{"compound": "TiPt2Cu", "space_group": "P4/mmm", "system": "(110) surface, 6.8 Å film", "method": "TM", "work function [eV]": 4.9}
{"compound": "Rb2CuAuCl6", "space_group": "I4/mmm", "method": "PBEsol+D3(BJ)", "theoretical widest gap near the Fermi level [eV]": 1.566}
{"compound": "Pd20Te7", "space_group": "R-3", "system": "Br substituting for Te (12-fold site), 1 in 14", "method": "AM05", "remark": "doubtful: it includes the strain energy of another functional's geometry", "substitution energy [eV]": 1.8}
{"compound": "In3Al2GaAs3Sb3", "space_group": "P31m", "method": "PBE0", "volume [Å³/atom]": 29}
{"compound": "Zr3TiMo2N6 (zirconium titanium molybdenum nitride)", "space_group": "P-1", "system": "neutral V_N defect (next to 2 Mo, 1 Ti and 3 Zr), 36-atom cell", "method": "DFT-r2SCAN", "mean outward shift of the defect site's first shell of neighbours [Å]": -0.009, "largest shift of a host atom [Å]": 0.182}
{"compound": "MgZn3Se3Te(11-20) surface", "space_group": "R3m", "system": "6.2 Å film", "method": "PET-MAD-S 1.6 (machine-learned potential)", "surface energy [J/m2]": 0.4}
{"compound": "NbWMo2Se8 (niobium tungsten molybdenum selenide)", "space_group": "Imm2", "system": "neutral V_Se defect (site 3 of 4), 24-atom cell, from the pure elements", "method": "optB88-vdW", "remark": "doubtful: it includes the strain energy of another functional's geometry", "defect formation energy [eV]": 3.0}
{"compound": "YAlCO", "space_group": "P63mc", "method": "DFT-PBEsol", "elastic constant C13 [GPa]": 105.5, "elastic constant C33 [GPa]": 272.0, "elastic constant C44 [GPa]": 107.8, "Poisson's ratio (Hill average)": 0.237, "longitudinal speed of sound in a polycrystal [km/s]": 8.134, "transverse speed of sound in a polycrystal [km/s]": 4.776}
{"compound": "Ti2SnN (titanium tin nitride)", "space_group": "R3m", "system": "(11-20) surface plane, 9.2 Å film", "method": "HSE12s", "work function [eV]": 3.6}
{"compound": "rock salt ScS", "system": "Y_Sc defect, 1 in 27", "method": "DFT-HSE06", "substitution energy [eV]": -0.2}
{"compound": "Ga7P6As", "space_group": "R3m", "system": "neutral P-on-Ga antisite (site 2 of 7), 42-atom cell, from the pure elements", "method": "DFT-HSE06", "remark": "doubtful: it includes the strain energy of another functional's geometry", "defect formation energy [eV]": 3.4}
{"compound": "Ba2TiRuO6", "space_group": "I4/mmm", "system": "Sr substituting for Ba, 1 in 6", "method": "DFT-HSE06", "density of states within about 0.4 eV of the Fermi level [states/eV per atom]": 0.034, "spin polarisation near the Fermi level [%]": -96.79, "net spin moment of the cell [μB]": 6, "largest spin moment on one atom [μB]": 1.306}
{"compound": "CuInHfO4 (copper indium hafnium oxide)", "space_group": "Pmc21", "system": "neutral V_Hf defect, 28-atom cell", "method": "DFT-HSE06", "density of states within about 0.4 eV of the Fermi level [states/eV per atom]": 0.040}
{"compound": "intermetallic Y2RuNi", "space_group": "Fm-3m", "method": "DFT-HSE06", "density of states within about 0.2 eV of the Fermi level [states/eV per atom]": 0.440, "mean Fermi velocity [10⁵ m/s]": 5.124}
{"compound": "Sc4Hf3TaN8 (scandium hafnium tantalum nitride)", "space_group": "R-3m", "method": "TM", "density of states within about 0.4 eV of the Fermi level [states/eV per atom]": 0.249}
{"compound": "Ni3CuS8 (nickel copper sulfide)", "space_group": "R-3", "system": "neutral V_S defect (next to 3 Ni and 1 S), 24-atom cell", "method": "DFT-HSE06", "density of states within about 0.4 eV of the Fermi level [states/eV per atom]": 0.357}